| crystal | symmetry | case | method | remark | result |
|---|---|---|---|---|---|
| ordered SnPbS1.5Se0.5 | Cm | - | r2SCAN | - | formation energy -0.55 eV/atom |
| ordered Cd0.2Hg0.8S0.8Se0.2 | R3m | - | r2SCAN | - | volume 26.6 Å³/atom |
| ordered RbLiTe0.5Se0.5 | Imma | -1% axial strain in the [001] direction | DD-r2SCANH+SOC | - | calculated smallest direct gap 3.969 eV |
| MgSnSe2 | P-3m1 | - | HSE06 | - | calculated band gap 0.66 eV |
| anti-ThCr2Si2-type Gd2BiO2 | - | -1% (001) biaxial strain | CHGNet 0.3.0 (machine-learned potential) | - | lowest optical phonon at the zone centre (negative if imaginary) 43.01 cm⁻¹ |
| Pb3ZnS2Se2 | R3m | - | LDA | - | formation energy -0.61 eV/atom |
| ZnSi | R-3m | - | vdW-DF-cx | doubtful | mean Fermi velocity 11.31 10⁵ m/s |
| MgRh5 | R32 | - | SCAN+rVV10 | - | calculated band gap 0.00 eV |